DFT results

| Crystal | System | Theory | Remark | Interaction potential at an internuclear distance of 0.35 Å [eV] | Interaction potential at an internuclear distance of 0.4 Å [eV] | Interaction potential at an internuclear distance of 0.45 Å [eV] | Interaction potential at an internuclear distance of 0.5 Å [eV] | Interaction potential at an internuclear distance of 0.6 Å [eV] | Interaction potential at an internuclear distance of 0.7 Å [eV] |
|---|---|---|---|---|---|---|---|---|---|
| isolated In⁰–Xe⁰ atom pair | lowest electronic state found, relative to the separate atoms | scalar-relativistic Hartree-Fock | not checked against measurements | 9614.4 | 6731.3 | 4886.8 | 3625.2 | 2056.0 | 1214.7 |